Simulation summary

- ScRu in Pm-3m, on the lattice of ScPt: CHGNet 0.3.0 (machine-learned potential) bulk modulus B0 102 GPa
- Ag3Zn2 in R-3m: DFT-PBEsol bulk modulus B0 130 GPa
- VTa2MoSi8 in P4/mmm: PET-OMat-S (machine-learned potential) bulk modulus B0 180 GPa
- Nb2O5 (niobium pentoxide) in Pmmn: DFT-r2SCAN bulk modulus B0 160 GPa
- Fe2GaAs in P21: MACE-MPA-0 (machine-learned potential) bulk modulus B0 115 GPa
- SnTe (tin telluride) in P63/mmc, NiAs-type starting geometry: DFT-PBEsol bulk modulus B0 43 GPa; vs measured: SnTe (cubic, Fm-3m): bulk modulus = 44.7 GPa (single crystal, 150 K, from single-crystal elastic constants)
- NbMoN2 in P-6m2: PET-OMAD-S (machine-learned potential) bulk modulus B0 315 GPa
- MoSeTe in P-6m2: MACE-MPA-0+D3(BJ) (machine-learned potential) bulk modulus B0 48 GPa
- YbScSi2 in Amm2: DFT-PBE bulk modulus B0 74 GPa
- olivine lithium iron arsenate in Pnma: MACE-MPA-0 (machine-learned potential) bulk modulus B0 83 GPa
- Ge (germanium): DFT-r2SCAN bulk modulus B0 74 GPa; vs measured: bulk modulus = 74.9 GPa (diamond structure, 295 K)
- Sc7InN8 in C2/m: PET-OMAD-S (machine-learned potential) bulk modulus B0 197 GPa